Simulation summary

When the (010) face of CdZn2Te3 (space group Imm2) (19.7-Å-thick slab) is calculated with DFT-PBEsol, the conduction band minimum below the vacuum level is 3.88 eV.
When Co4AlB (space group I422) is calculated with PBEsol+SOC, the net magnetization is 0.67 Bohr magnetons per atom.
We ran DFT-HSE06 on Hg2Mg3ZnSSe5 (space group Cm) and found that its cell volume per atom is 26.2 Å³ per atom.
We ran r2SCAN+rVV10 on Na2AuCoO4 (space group Amm2) (remark: not the ground state) and found that its largest atomic spin magnetic moment is 1.619 Bohr magnetons.
We ran PET-MAD-S 1.6 (machine-learned potential) on In3Ga2As3Sb2 (space group Imm2) and found that its G_H is 27.25 GPa, its VRH-averaged elastic modulus E is 69.59 GPa, its Poisson's ratio ν_H in the Hill approximation is 0.277, its estimated Vickers hardness (empirical correlation) is 4.115 GPa, its v_L (polycrystal) is 3.994 km s⁻¹ and its polycrystalline transverse sound velocity is 2.218 km s⁻¹.
We ran PBEsol+SOC on the (111) face of Mn3Ir (space group Pm-3m) (8.2-Å-thick slab) (remark: doubtful) and found that its workfunction is 5.15 eV.
We ran r2SCAN+SOC on the (11-20) face of ScTiSnN (space group P6_3mc) (7.9-Å-thick slab) (remark: doubtful: it includes the strain energy of another functional's geometry) and found that its E_surf is 1.48 J/m2.
When neutral Al on the Ag site in TiAgCuAl (space group P4mm) (32-atom simulation cell) is calculated with TASK, the density of states N(E) averaged over approximately E_F ± 0.4 eV is 0.527 states/eV per atom.